DFT results

crystal & system & method & remark & result \\
\hline
porous OSG (SiCOH) with CH3/Si = 2/3 (Si$_{27}$C$_{18}$O$_{45}$H$_{54}$ cell) & reaction Si-CH3 + HF → Si-F + CH4 of one molecule with one Si-CH3 bond, at one 1.84 Å bond picked for a low transition state, with the attacked Si bonded to O at 1.62, O at 1.62, O at 1.63 and C at 1.84 Å, and the leaving C to H at 1.09, H at 1.09, H at 1.10 and Si at 1.84 Å at angles of 110°, 111° and 111° to the bond, at the transition state & r2SCAN+rVV10 & the glass is a bond-switching model & Bader charge on the attacked Si atom 3.20 e; QTAIM charge of the leaving C atom -0.64 e; Bader charge on the F atom of the molecule -0.80 e; partial charge (Bader) on the transferred H 0.41 e \\
amorphous SiOCN with 11% H (modelled as Si40O40N18C10H14) & reaction Si-O + H2O → Si-OH + H-O of one molecule with one Si-O bond, at one 1.68 Å bond picked for a low transition state, with the attacked Si bonded to 2 O and 2 C, and the leaving O to 2 Si at an angle of 133° to the bond, with the molecule beside it, before it reacts & r2SCAN+rVV10 & the glass is a bond-switching model & Bader charge on the attacked Si atom 3.03 e; QTAIM charge of the leaving O atom -1.64 e; Bader charge on the O atom of the molecule -1.37 e; partial charge (Bader) on the transferred H 0.65 e \\
Si$_{40}$C$_{44}$H$_{60}$ model of a-SiC:H at 42 at% H & reaction Si-H + HF → Si-F + H2 of one molecule with one Si-H bond, at one 1.5 Å bond picked for a low product, with the attacked Si bonded to 1 H and 3 C, and the leaving H to 1 Si, in the product & r2SCAN+rVV10 & the glass is a bond-switching model & Bader charge on the attacked Si atom 2.88 e; Bader charge on the F atom of the molecule -0.88 e \\
hydrogenated a-SiCN containing 39 atom % H (Si$_{36}$N$_{22}$C$_{28}$H$_{54}$ supercell) & reaction Si-CH3 + HCl → Si-Cl + CH4 of one molecule with one Si-CH3 bond, at one 1.87 Å bond picked for a low transition state and for a low product, with the attacked Si bonded to 2 N and 2 C, and the leaving C to 3 H and 1 Si at angles of 110°, 111° and 113° to the bond, in the product & r2SCAN+rVV10 & the glass is a bond-switching model & Bader charge on the attacked Si atom 2.96 e; Bader charge on the Cl atom of the molecule -0.79 e \\
CH$_2$-bridged OSG (SiCOH) with CH$_2$ at 25% of the bridging sites (modeled as Si$_{32}$C$_{16}$O$_{48}$H$_{32}$) & reaction Si-C + NH3 → Si-NH2 + H-C of one molecule with one Si-C bond, at one 1.84 Å bond picked for a low product, with the attacked Si bonded to 3 O and 1 C, and the leaving C to 2 H and 2 Si at angles of 106°, 111° and 117° to the bond, at the transition state & r2SCAN+rVV10 & the glass is a bond-switching model & Bader charge on the attacked Si atom 3.18 e; QTAIM charge of the leaving C atom -1.20 e; Bader charge on the N atom of the molecule -1.51 e; partial charge (Bader) on the transferred H 0.51 e \\
amorphous SiO2 & reaction Si-O + NH3 → Si-NH2 + H-O of one molecule with one Si-O bond, at one 1.61 Å bond picked as typical, with the attacked Si bonded to 4 O, and the leaving O to 2 Si at an angle of 158° to the bond, with the molecule beside it, before it reacts & r2SCAN+rVV10 & a learned potential made the glass; other bonds change too & Bader charge on the attacked Si atom 3.27 e; QTAIM charge of the leaving O atom -1.64 e; Bader charge on the N atom of the molecule -1.33 e; partial charge (Bader) on the transferred H 0.47 e \\
organosilicate glass (SiCOH) with one methyl group to each Si (modelled as Si22C22O33H66) & reaction Si-O + NH3 → Si-NH2 + H-O of one molecule with one Si-O bond, at one 1.63 Å bond picked as typical, with the attacked Si bonded to 3 O and 1 C, and the leaving O to 2 Si at an angle of 133° to the bond, before the molecule comes & r2SCAN+rVV10 & the glass is a bond-switching model & Bader charge on the attacked Si atom 3.15 e; QTAIM charge of the leaving O atom -1.64 e \\
a-SiO$_2$ (1 OH per 6 Si, Si$_{36}$O$_{75}$H$_6$ supercell) & reaction Si-O + HF → Si-F + H-O of one molecule with one Si-O bond, before the reactant molecule is introduced, at a 1.61 Å bond chosen as representative, target Si bound to 4 O, leaving-group O shared by 2 Si with a bridging angle of 156° & r2SCAN+rVV10 & the glass is a bond-switching model & Bader charge on the attacked Si atom 3.27 e; QTAIM charge of the leaving O atom -1.63 e \\